DFT results

According to B2GP-PLYP-D3(BJ)//ωB97X-D3(BJ), the gas-phase dissociative ionization e⁻ + AsH2(OMe) → AsH(OMe)⁺ + H + 2 e⁻ (remark: not checked against measurements) has a thermodynamic threshold energy at 0 K of 10.75 eV.
At the r2SCAN meta-GGA level, a Zn atom (neighbours O at 1.95, 1.97, 1.98 and 2.03 Å; H at 1.74 Å; nearest metal Zn at 2.92 Å; 1.74 Å from the defect) at interstitial H (charge 0; as H on metal; nearest metals Zn at 1.7 Å, Zn at 1.8 Å, In at 3.0 Å, In at 3.1 Å and Zn at 3.2 Å) in amorphous oxide of In and Zn in the atomic ratio 1:1 (remark: a learned potential made the glass; the structure isn't a minimum in HSE06; the isotropic part lacks core polarization; this form is never the stable one in HSE06) shows an isotropic ⁶⁷Zn hyperfine coupling constant of -57.6 MHz, a principal value of A(⁶⁷Zn) with the smallest magnitude of -42.0 MHz, an intermediate-magnitude principal value of the ⁶⁷Zn hyperfine tensor of -55.8 MHz and a ⁶⁷Zn hyperfine tensor eigenvalue of greatest magnitude of -75.1 MHz.
At the ωB97M-V//ωB97X-D3(BJ) level, the gas-phase dissociative ionization e⁻ + SnMe3(tBu) → SnMe3 + tBu⁺ + 2 e⁻ (remark: not checked against measurements) shows a thermodynamic threshold energy at 0 K of 9.21 eV.
At the LAK with a full core hole on r2SCAN geometries level, an O atom (neighbours Ga at 1.85 Å (which has 4 O), Ga at 1.94 Å (4 O), Zn at 1.96 Å (4 O)) in amorphous form of InGaZnO4 (defect-free, melt-quenched sample 5, broadened by 1 eV, energy scale aligned to the experimental peak of ZnO) (remark: not checked against measurements; a learned potential made the glass) shows a cross section at the 1st of 3 maxima in the O K-edge NEXAFS spectrum of 1.05 Mb, a peak absorption cross section at the oxygen K edge (2nd peak out of 3) of 1.07 Mb and an O K-edge absorption cross section at the 3rd of 3 peaks of 0.43 Mb.
At the PBEsol + Kubo-Greenwood level, a random distribution of H on the N sublattice of TaN (space group #187) (N-site fraction 6%, overall site fraction 2.9/100, no phonons, direction-averaged) (remark: not checked against measurements; unreliable and perhaps mostly an artifact, as the method gives even the perfect crystal a sizable resistivity; the host has few or slow carriers, so it may be off severalfold) shows a ρ_res of 522 μΩ-cm and a residual resistivity per unit defect concentration of 180 μΩ cm per % of sites.
According to r2SCAN+rVV10, the reaction [C4H9O3P]H* + HfCl4 → [C4H9O3P]HfCl3* + HCl at a full inhibitor layer of butylphosphonic acid (bound by BuPO3H2 → PC4H10O3* + ½ H2; 5.6 per nm²), less one molecule per cell, on bare TiN(100) (1.78 nm² cell) (remark: an unconfirmed saddle) has a transition-state Bader charge of the reacting O atom of -1.45 e, a transition-state Bader charge of the reacting H atom of 0.45 e, a transition-state Bader charge of the reacting Hf atom of 2.47 e and a transition-state Bader charge of the reacting Cl atom of -0.46 e.
According to r2SCAN meta-GGA, an O atom (bonded to 3 In and 1 Ga; 2.90 Å from the defect) at an O vacancy holding one H (charge +1; as H on metal; the missing O was bonded to 3 In and 1 Ga; nearest metals Ga at 1.9 Å, In at 2.2 Å, In at 2.5 Å, In at 2.8 Å and In at 3.2 Å) in amorphous oxide of In and Ga in the atomic ratio 1:1 (remark: not checked against measurements; a learned potential made the glass; without the cell's charged background, about 0.2 eV higher per unit of positive charge; with the core hole its sign may differ) has an O 1s binding energy shift without final-state effects, relative to the O average in the defect-free film of -0.23 eV and an O 1s BE shift (initial state only, same atom, defective minus pristine) of -0.04 eV.
At the r2SCAN meta-GGA level, F_O in amorphous In-Ga-Zn-O (In:Ga:Zn = 1:3:2) (oxygen position formerly bound to one gallium (1.85 Å) and two indium atoms (2.09, 2.09 Å)) (remark: a learned potential made the glass; not checked against measurements; one site in one model; in a larger cell the conduction band may take its electrons) shows a transition level (1+/1-) below E_c of -0.46 eV.
At the LAK on r2SCAN geometries level, a Ga atom (neighbours O at 1.79, 1.81 and 1.83 Å; nearest metal Ga at 2.92 Å; 1.91 Å from the defect) at an O vacancy (charge +1; the missing O was bonded to 2 Ga and 1 Zn; nearest metals Ga at 1.8 Å, Ga at 1.9 Å, Zn at 2.2 Å, Zn at 3.6 Å and Zn at 3.7 Å) in non-crystalline In–Ga–Zn oxide with [In]:[Ga]:[Zn] = 1:4:1 (remark: not checked against measurements; a learned potential made the glass; the isotropic part lacks core polarization; this form is never the stable one in HSE06) shows a ⁶⁹Ga isotropic HFC constant of 527 MHz, a smallest-magnitude principal value of the ⁶⁹Ga hyperfine tensor of 484 MHz, a ⁶⁹Ga hyperfine tensor eigenvalue of second-largest magnitude of 489 MHz and a principal value of A(⁶⁹Ga) with the largest magnitude of 607 MHz.
According to ωB97X-V, the WOF4 + Si2H6 → WH(O)F3 + SiH3SiH2F ligand-exchange transition state in the gas phase (on the singlet surface) has a d(W–F) of the breaking bond of 2.11 angstrom, a Mayer bond order for the W-F bond being cleaved of 0.40, a d(Si–H) of the breaking bond of 1.71 angstrom, a Mayer bond order for the Si-H bond being cleaved of 0.45, a length of the developing tungsten–hydrogen bond of 1.85 angstrom and a MBO(W···H) for the bond being formed of 0.48.
According to transition-state theory on rev-vdW-DF2//r2SCAN+rVV10 (no better than guessing on published processes), the initial uptake of MoCl5 after the inhibitor p-toluidine (100 Pa; a full layer wherever it stays) on pristine Mo(110) compared with an amorphous Si3N4 surface carrying 4.3 NH2 and 4.3 NH groups per nm² (10 Pa precursor partial pressure) (remark: this method missed its lab check on sticking probabilities; first steps on ideal surfaces, not a film's selectivity; one patch of a glass that a learned potential made; the slab has a lower form; this approach missed its lab check on selectivity; uptake on Mo(110) may be too high; uptake on Si3N4 may be too high) has a log10 of the uptake selectivity for Mo(110) over Si3N4 (ratio of rates) at 250 °C of 0.0 and a log10 of the uptake selectivity for Mo(110) over Si3N4 (ratio of rates) at 400 °C of 0.5.
At the HSE06 on r2SCAN geometries level, a Zn atom (bonded to 4 O; 2.87 Å from the defect) at interstitial H (charge -1; as a hydroxyl; nearest metals Zn at 2.2 Å, Zn at 2.3 Å, In at 2.5 Å, Zn at 2.7 Å and Zn at 2.9 Å) in non-crystalline In–Ga–Zn oxide with [In]:[Ga]:[Zn] = 1:1:4 (remark: such values missed their lab check; a learned potential made the glass; metals trap two of the electrons, and in HSE06 such forms are almost never as stable as charge +1; includes a lasting rearrangement of the glass) shows a nuclear quadrupole coupling constant C_Q of ⁶⁷Zn of 37.8 MHz.